## Pt3Pd (space group No. 139)
EAM (force field) results
V/N: 14.9 Å³/atom

## AlCu2Pd (space group No. 123)
r2SCAN meta-GGA results
V/N: 12.9 Å³/atom

## Ga2CuS3Br (space group No. 8)
DFT (PBEsol) results
V/N: 21.1 Å³/atom

## CdSrSi (space group No. 194)
SCAN results
V/N: 26.2 Å³/atom

## MgNiCoMn (space group No. 216)
HSE06 hybrid DFT results
remark: doubtful
V/N: 14.0 Å³/atom

## CrPt2Pd (space group P4/mmm)
r²SCAN+rVV10 results
V/N: 14.5 Å³/atom

## AgZn2AlSe4 (space group I-42m)
PET-OMAD-S (machine-learned potential) results
V/N: 23.2 Å³/atom

## InGaB2N3Sb (space group Cm)
HSE06 hybrid DFT results
V/N: 16.6 Å³/atom

## Al2CuRu3 (space group No. 123)
DFT (PBEsol) results
V/N: 13.0 Å³/atom

## CoMn2Ge (space group No. 216), biaxially strained by -3% in the (001) plane
HISS results
remark: doubtful: the run may have ended in a false, metastable or unconverged electronic or spin state
V/N: 14.7 Å³/atom

## InGa3PBi3 (space group Pmm2)
HSE06 hybrid DFT results
V/N: 30.2 Å³/atom

## GaIrHfMg (space group No. 216)
N12-SX results
V/N: 16.7 Å³/atom